amorphous InGaZnO4 with a low mass density of 4.75 g cm⁻³, Zn atom (bonded to 4 O; 3.40 Å from the defect) at an O vacancy (charge 0; the missing O was bonded to 3 In; nearest metals In at 1.7 Å, In at 1.9 Å, In at 2.0 Å, Zn at 3.1 Å and Zn at 3.4 Å) by r²SCAN (remark: such values missed their lab check; a learned potential made the glass) → ⁶⁷Zn C_Q -40.4 MHz, η (EFG) 0.64
amorphous Ga-Zn-O with Ga:Zn = 1:5, Zn atom (bonded to 4 O; 2.92 Å from the defect) at an O vacancy holding two H (charge +2; as one H on metal and a hydroxyl; the missing O was bonded to 4 Zn; nearest metals Zn at 2.1 Å, Zn at 2.2 Å, Zn at 2.3 Å, Zn at 2.8 Å and Zn at 3.7 Å) by r²SCAN (remark: such values missed their lab check; a learned potential made the glass; the sign means little, as η is near 1) → ⁶⁷Zn C_Q -5.4 MHz, η (EFG) 1
amorphous oxide with a metal composition of In:Ga:Zn = 1:1:4, Zn atom (bonded to 5 O; to 4 O without the defect; 3.65 Å from the defect) at an O vacancy holding two H (charge 0; as two H on metals; the missing O was bonded to 2 Ga and 1 Zn; nearest metals Zn at 1.9 Å, Ga at 1.9 Å, Ga at 2.1 Å, Ga at 3.0 Å and Ga at 3.1 Å) by HSE06 on r2SCAN geometries (remark: such values missed their lab check; a learned potential made the glass; includes a lasting rearrangement of the glass; the sign means little, as η is near 1) → ⁶⁷Zn C_Q 12.4 MHz
amorphous In-Zn-O with In:Zn = 2:1, Zn atom (bonded to 4 O at 1.88 to 2.03 Å), defect-free, quenched sample 1 by r²SCAN (remark: such values missed their lab check; a learned potential made the glass) → ⁶⁷Zn C_Q 30.6 MHz, η (EFG) 0.83
amorphous Ga-Zn-O with Ga:Zn = 2:1, Zn atom (bonded to 4 O at 1.84 to 2.05 Å), defect-free, quenched sample 2 by r2SCAN with semicore states (remark: such values missed their lab check; a learned potential made the glass) → ⁶⁷Zn C_Q 32.4 MHz
amorphous oxide with a metal composition of In:Ga:Zn = 1:1:2, Zn atom (bonded to 4 O at 1.90 to 2.09 Å), defect-free, quenched sample 3 by LAK on r2SCAN geometries (remark: such values missed their lab check; a learned potential made the glass) → ⁶⁷Zn C_Q 28.2 MHz
amorphous oxide with a metal composition of In:Ga:Zn = 2:1:2, Zn atom (bonded to 5 O; 3.01 Å from the defect) at an O vacancy (charge 0; the missing O was bonded to 2 Ga and 1 Zn; nearest metals Ga at 1.4 Å, Ga at 1.7 Å, Zn at 2.0 Å, Zn at 3.0 Å and In at 3.2 Å) by LAK on r2SCAN geometries (remark: such values missed their lab check; a learned potential made the glass) → ⁶⁷Zn C_Q -11.7 MHz
amorphous In-Ga-Zn oxide (In:Ga:Zn = 5:1:6), Zn atom (bonded to 3 O and 1 H; to 4 O without the defect; 1.72 Å from the defect) at an O vacancy holding one H (charge +1; as H on metal; the missing O was bonded to 1 In, 1 Ga and 1 Zn; nearest metals Zn at 1.8 Å, Ga at 2.0 Å, In at 2.7 Å, Zn at 3.3 Å and Zn at 3.4 Å) by LAK on r2SCAN geometries (remark: such values missed their lab check; a learned potential made the glass) → ⁶⁷Zn C_Q -25.7 MHz